Simulation summary

compound, symmetry, case, method, remark, result
Sn2Ca2Se3S, "I4/mmm, No. 139", -, GGA-PBEsol, -, E_form -1.26 eV/atom
Ti3TaMo8, Immm, "Fe substituting for Mo (next to 4 Mo, 1 Ta and 3 Ti), 1 in 24", HSE, -, D(E) averaged from about 0.4 eV below to about 0.4 eV above EF 0.525 states/eV per atom
VPdAu intermetallic, "I4mm, No. 107", "(110) surface, 5.8 Å film", r²SCAN, -, D(E) averaged from about 0.2 eV below to about 0.2 eV above EF 0.854 states/eV per atom
magnesium lead selenide MgPb4Se5, "C2/m, No. 12", "(010) surface, 8.4 Å film", HSEsol, -, electron affinity 3.34 eV
WAl4 intermetallic, "Cm, No. 8", "tin dopant on a tungsten site (Sn_W) (11-fold site), 1 in 6", PET-MAD-S 1.6 (machine-learned potential), -, substitutional energy 2.13 eV
rock-salt InSe, "Fm-3m, No. 225", "calcium dopant on an indium site (Ca_In), 1 in 16", GGA-PBEsol, -, D(E) averaged from about 0.4 eV below to about 0.4 eV above EF 0.417 states/eV per atom
sodium indium rhodium selenide Na4InRh3Se8, "R-3m, No. 166", -, PET-OMat-S (machine-learned potential), -, cell volume per atom 22.0 A^3/atom
La2Pd2In intermetallic, "P4/mbm, No. 127", "neutral lanthanum vacancy defect (Vac_La), 30-atom cell", r²SCAN, -, D(E) averaged from about 0.4 eV below to about 0.4 eV above EF 0.626 states/eV per atom
calcium rhodium nitride CaRhN, "P4_2/mmc, No. 131", "manganese dopant on a rhodium site (Mn_Rh), 1 in 8", TM, doubtful: it includes the strain energy of another functional's geometry, substitutional energy -0.30 eV
Ru5Rh2Al7, P2/m, "Ag substituting for Ru (site 2 of 3), 1 in 10", r2SCAN+SOC, doubtful: it includes the strain energy of another functional's geometry, substitutional energy 0.63 eV
Ru2Ni3PtAl6, P4/mmm, "Ge substituting for Al (site 1 of 3), 8.33% Ge", r2SCAN+SOC, -, D(E) averaged from about 0.4 eV below to about 0.4 eV above EF 0.392 states/eV per atom
LiYbCu2P2, P-3m1, "(10-10) surface, 6.8 Å film", HSE, -, calculated electronic band gap 0.00 eV